Formula  Case  Theory  Remark  ¹⁷O C_Q [MHz]  Asymmetry η_Q of the quadrupole coupling tensor
amorphous InGaZnO4 (cooled at 3 K/ps)  O atom (bonded to 2 In and 2 Zn; 2.58 Å from the defect) at interstitial H (charge -1; as H on metal; nearest metals Zn at 1.6 Å, Zn at 1.9 Å, In at 2.5 Å, Zn at 2.7 Å and In at 2.8 Å)  r2SCAN  such values missed their lab check; a learned potential made the glass; usually not the lowest form at this charge; includes a lasting rearrangement of the glass  -2.16  0.50